Computed values

Calculations on monoclinic TlPb2Cl7 (P2_1/m, No. 11) with r2SCAN+rVV10 yield an energy of formation of -1.21 eV per atom.
Calculations on orthorhombic HfNF (Pmmn, No. 59) with r2SCAN+D4 yield a net moment of 0.00 μB per atom.
Calculations on BeAl2O4 (Pnma) with r2SCAN yield an electronic permittivity by r2SCAN of 2.99.
Calculations on SiGe alloy (Ge fraction: 5%, dopant: In, doping level: 10^16.1/cm³, growth temperature: 580 °C) with HSE with exchange set by host (25% Si, 33% Ge) yield a log10 of the holes per cm³ of 16.01 and an acceptor level of 0.126 eV.
Calculations on NaErCl4 (P2/c) with r2SCAN+rVV10 yield an energy of formation of -2.51 eV per atom.
With r2SCAN, we obtain for cubic Ac2ZnTiO6 (Fm-3m, No. 225) an energy of formation of -3.25 eV per atom.
With r2SCAN, we obtain for YCoSn (Pnma) (no spin) an energy of formation of -0.42 eV per atom.
Calculations on Na2SbF5 (P1) with r2SCAN yield a density of 3.61 g/cm³ and an energy above competing phases of 44 meV/atom. In experiments on Na2SbF5 (orthorhombic, P212121), the density is 3.541 g/cm³ (X-ray).
Calculations on the (001) surface of CsNi4Ga2Se2 (P4/mmm) (no spin) with PBE yield a surface energy of 0.21 J/m².
With HSE (33% exact exchange) defect energies with PBEsol corrections in mass action, we obtain for GaAs, doped with 10^18.65 cm⁻³ Zn, grown at 900 °C with anion share 0.5 a log10 of the holes per cm³ of 18.65.
With VASP (PBEsol), we obtain for WSe2 grown in a hydrogen ambient (10^−3.5 bar, 600 °C, anion share 0.3) with Nb at a doping level of 10^17.1 cm⁻³ and given a post-growth anneal at 425 °C a log10 of the holes per cm³ of 17.02, an acceptor level of 0.0789 eV, a log10 of the solubility per cm³ of 20.92 and a supersaturation of -1.19 eV.
Calculations on SiC (polytype 4H, dopant Al, dopant concentration 10^20.2/cm³, growth temp. 1600 °C, anion share 1) with VASP (PBEsol) yield a log10 of the holes per cm³ of 19.77, an acceptor level of 0.160 eV, a log10 of the compensating charge per cm³ of 16.05 and a supersaturation of 0.0584 eV.
Calculations on tetragonal Mo5GeB2 (I4/mcm, No. 140) with r2SCAN+rVV10 yield a density of 9.33 g/cm³, an energy above competing phases of 28 meV/atom, a cohesive energy of 6.16 eV/atom and a states at Fermi level of 0.60 per eV per atom.
With PBE, we obtain for the (11-20) surface of YSi2 (P6/mmm) a surface energy of 0.61 J/m².
With r2SCAN, we obtain for monoclinic CsKWO4 (C2/m, No. 12) a density of 4.73 g/cm³, an energy above competing phases of 22 meV/atom and a cohesive energy of 5.32 eV/atom.
Calculations on the hexagonal ThCuSi(0001) surface (P6_3/mmc, No. 194) with r2SCAN yield a surface energy of 1.78 J/m².
With PET-MAD (on structures that it relaxed, not DFT), we obtain for the cubic PtZnSn(111) surface (F-43m, No. 216) a barrier to splitting gaseous H2O by a learned potential, which relaxed the structures of 0.42 eV and a barrier to splitting adsorbed H2O by a learned potential, which relaxed the structures of 0.88 eV.
Calculations on Si: silicon with 3 H added and 1 Si removed, in charge state +1, structure cb5344 with our DFT code (PBEsol) yield an energy from the start of -1.32 eV.
Calculations on tetragonal Ti4Re3HgBi (I4mm, No. 107) with r2SCAN+rVV10 yield a calculated band gap of 0.00 eV.
Calculations on tetragonal HoNi2Si2 (I4/mmm, No. 139) with r2SCAN yield a density of 7.70 g/cm³, an energy above competing phases of -57 meV/atom and a states at Fermi level of 0.60 per eV per atom.
With learned potential, on a structure that it relaxed and DFT didn't, we obtain for the orthorhombic NiCu3Zn(151) surface (Cmmm, No. 65) an adsorption energy of H by a learned potential, on a structure that it relaxed and DFT didn't of -0.52 eV, an adsorption energy of CH3 by a learned potential, on a structure that it relaxed and DFT didn't of 0.60 eV and an adsorption energy of H less that of CH3 by a learned potential, on a structure that it relaxed and DFT didn't of -1.12 eV.
Calculations on Na vacancy in NaYTe2 (R-3m) with the study of a defect (r2SCAN+rVV10, against HSE06's band edges) yield a defect's formation energy in mid-gap, under the growth that favours it of 0.13 eV.
Calculations on monoclinic LiSi2BO6 (C2, No. 5) with r2SCAN yield a density of 2.66 g/cm³, an energy above competing phases of 36 meV/atom and a cohesive energy of 6.23 eV/atom.
Calculations on rhombohedral CaSn2Cl6 (R-3m, No. 166) with r2SCAN+rVV10 yield a density of 3.14 g/cm³, an energy above competing phases of 80 meV/atom and a cohesive energy of 3.56 eV/atom.
With r2SCAN+rVV10, we obtain for trigonal MgZnO2 (P3_121, No. 152) a volume of 9.4 Å³ per atom.
With r2SCAN, we obtain for the hexagonal TiAlB4(0001) surface (P6/mmm, No. 191) a work function of 4.39 eV.
With RPBE, we obtain for the trigonal ReRh2Ir(0001) surface (P3m1, No. 156) an adsorption energy of N by RPBE of 0.01 eV, an adsorption energy of O by RPBE of 0.57 eV and an adsorption energy of N less that of O by RPBE of -0.56 eV.
Calculations on the cubic V7Pt(100) surface (Pm-3, No. 200) with PBE yield a surface energy of 2.70 J/m².
Calculations on the orthorhombic RaRhGe(001) surface (Pnma, No. 62) with r2SCAN yield a work function of 1.96 eV.
Calculations on orthorhombic CuTaS3 (Pnma, No. 62) with r2SCAN yield a density of 5.68 g/cm³, an energy above competing phases of -42 meV/atom and a cohesive energy of 5.06 eV/atom.
With r2SCAN, we obtain for tetragonal KNaO (P4/nmm, No. 129) a net moment of 0.00 μB per atom.
With VASP (PBE, half hole), we obtain for the Si dimer terminated by H on the left atom and CH3 on the right a Si 2p shift of the right atom of 0.37 eV.